Computed values

Q: What does PBEsol give for CuLaSe3Sr [P21/m]?
A: The B_0 is 49 GPa.

Q: What does r²SCAN give for InN2Sc [C2/m] (uniaxial strain ε = -1.2% along [001])?
A: The elastic strain energy is 1.748 meV atom⁻¹ and the uniaxial stress σ (positive in tension) is -3.645 GPa.

Task: estimate the r2SCAN0 result for CdMg2Te4Zn [Pmm2].
Answer: computed energy gap 3.4 eV

Q: What does LDA give for AsGaIn4Sb4 [Imm2] (biaxial ε_∥ = +2.4%, (001) plane)?
A: The elastic strain energy is 7.020 meV atom⁻¹ and the average in-plane normal stress (+ tensile, − compressive) is 1.496 GPa.

Task: estimate the PBEsol result for CdSnO3 (cadmium metastannate) [R3c].
Answer: elastic-constant Debye temperature T_D 446.8 K

Q: What does PBEsol give for Al3AsPSb [C222]?
A: The B_0 is 69 GPa.

Q: What does bond-order (force field) give for wurtzite GaAs [P63mc] (+6.75% shear strain between [0001] and [11-20])?
A: The elastic strain energy is 12.07 meV atom⁻¹ and the shear stress σ_s is 2.510 GPa.

Q: What does MACE-MPA-0 (machine-learned potential) give for Ce3GaN [Pm-3m]?
A: The polycrystalline longitudinal elastic wave velocity v_l is 3.894 km/s, the v_t (polycrystal) is 2.074 km/s and the elastic-constant Debye temperature T_D is 244.2 K.